Computed values

At the rev-vdW-DF2 level, Hf2Ta2TeS3Se4 [Cm] shows a cell volume per atom of 22.9 Å³/atom.

At the PET-OMat-S+D3(BJ) (machine-learned potential) level, orthorhombic BaSrZnBi₂ [Cmc2₁] shows a cell volume per atom of 34.6 Å³/atom.

According to MS-B86bl, tetragonal ordered Ta₂.₅Nb₀.₅Si₂ [P4/m] has a cell volume per atom of 15.6 Å³/atom.

At the PET-OMAD-S (machine-learned potential) level, WSi3O8 [Immm] shows a cell volume per atom of 8.8 Å³/atom.